compound; symmetry; case; theory; remark; result
Y₂FrF₇; Cmmm; neutral F vacancy (site 1 of 3), 30-atom host supercell; DFT (r2SCAN); -; "net spin moment of the cell 1 μB; largest spin moment on one atom 0.056 μB"
In₄CdSb₄S; R3m; (112̄0)-oriented surface, d_slab = 4.5 Å; SG4; -; electron affinity 3.55 eV
YHfCo4; F-43m; -; MS-PBEl; -; "density of states within about 0.4 eV of the Fermi level 0.640 states/eV per atom; spin polarisation near the Fermi level -6.20 %; largest spin moment on one atom 1.105 μB"
AuPS2; Pm; sheet, 3 layers; DFT-LDA; doubtful; electron affinity 4.34 eV
MgLa2P2; -; (100) film, about 12 Å thick (on the ordered crystal's own axes), with Y for the outermost La; DFT (r2SCAN); -; density of states within about 0.2 eV of the Fermi level 0.504 states/eV per atom
HfPt9Sn2; P4/mmm; -; DFT (PBEsol); -; density of states within about 0.4 eV of the Fermi level 0.309 states/eV per atom
ScVSb; Pnma; -; PBEsol+DMFT; -; "largest lasting moment of a d shell in the paramagnet 0.502 μB; largest instantaneous moment of a d shell 2.022 μB; mass enhancement of the quasiparticles 1.368"
ScYN₂; I4₁/amd; -; r2SCAN+D3(BJ)-ATM; -; hole mass (harmonic mean over directions) 0.376 m_e
SnMo₂WS₈; P3m1; -; MS0; -; density of states within about 0.4 eV of the Fermi level 0.050 states/eV per atom
Al₄Ni₂CoIr; I4mm; neutral Ni vacancy (14-fold site), 32-atom host supercell; mBEEF; -; "density of states within about 0.4 eV of the Fermi level 0.334 states/eV per atom; spin polarisation near the Fermi level -2.35 %; net spin moment of the cell 6.418 μB; largest spin moment on one atom 1.233 μB"
MoZrO₄; Cmmm; (100)-oriented surface, d_slab = 10.0 Å; DFT (r2SCAN); -; surface energy 1.21 J/m²
Ni₄PtCo₂; Imm2; (010)-oriented surface, d_slab = 5.2 Å; AM05; doubtful: it includes the strain energy of another functional's geometry; surface energy 2.89 J/m²